Calculated properties

compound	symmetry	functional	magnetic moment per atom [μB/atom]
rock-salt CsBr	-	r2SCAN	0.00
cubic SnS	P2₁3, #198	r2SCAN	0.00
LaScAg2	Fm-3m	PBE	0.00
BiB3O6	P3c1	r2SCAN	0.00
tetragonal BaCaSb	I4/mmm, #139	PBE	0.00
orthorhombic LaYAl₂O₆	Pmn2₁, #31	r2SCAN	0.00
Cs2Pt3AgTl4	P6/mmm	r2SCAN	0.00
tetragonal Sc₃Zr	I4/mmm, #139	PBE	0.00
orthorhombic Sr₄AsCl₅	Immm, #71	r2SCAN+rVV10	0.00
orthorhombic Pt₅In₁₂	Cmmm, #65	PBE	0.00
CsCu3Au6	Cmmm	PBE	0.00
monoclinic CsCuH₂S₂	P2₁/c, #14	r2SCAN+rVV10	0.00
trigonal Eu₂O₂S	P3̄m1, #164	r2SCAN	2.40
monoclinic BaGeCl₄	P2₁, #4	vdW-DF-cx	0.00
monoclinic NiSn₁₇OSe₃₅	Cm, #8	r2SCAN+rVV10	0.00
hexagonal KW₄P₅	P6₃/mmc, #194	PBE	0.00
La6O8(O2)	Cm	r2SCAN	0.00
tetragonal BeB₂O₄	I4̄2d, #122	r2SCAN	0.00
orthorhombic La₂Al₃Ge₄	Cmce, #64	r2SCAN	0.00
InTaS2	P-6m2	r2SCAN	0.00
hexagonal LiRh	P6̄m2, #187	PBE	0.00
cubic La₃ThON₃	Pm3̄m, #221	r2SCAN	0.00
PbZnTeO6	P312	r2SCAN+rVV10	0.00
hexagonal Sr₃GeO₅	P6₃mc, #186	r2SCAN	0.00
hexagonal HgTiN₂	P6₃/mmc, #194	r2SCAN	0.00
ScHfSb	Cmcm	r2SCAN+rVV10	0.00
orthorhombic SrPdSb	Pnma, #62	r2SCAN+rVV10	0.00
cubic OsAl₁₂	Im3̄, #204	r2SCAN	0.00
monoclinic La₄Gd₂O₉	C2/m, #12	r2SCAN	0.00
orthorhombic VCr₂B₄	Immm, #71	r2SCAN	0.00
CaPt	Pm-3m	r2SCAN+rVV10	0.00
MgCu2-type YPt₂	-	PBE	0.00